According to r2SCAN+SOC, the Ca$_{\mathrm{Sr}}$ defect in ordered Ba$_{0.5}$Sr$_{0.5}$AgTeF (space group P4mm) (sublattice concentration 1/4) (remark: doubtful: it includes the strain energy of another functional's geometry) has an energy of substitution of 0.46 eV.
According to TASK, the Si$_{\mathrm{P}}$ defect (next to 3 B) in Al$_2$B$_3$P$_4$As (space group R3m) (sublattice concentration 1/16) has a theoretical maximum gap around the Fermi energy of 1.008 eV and a theoretical HOMO-LUMO energy gap ΔE$_{HL}$ of 0.000 eV.